With all-electron r²SCAN ΔSCF on r²SCAN+rVV10 geometries, we obtain for an S atom (bonded to 4 F) of gaseous sulfur tetrafluoride (SF4) (isolated, in vacuum) a S 2p3/2 core-level shift with respect to S bound to 2 H atoms in gaseous H2S of 6.80 eV.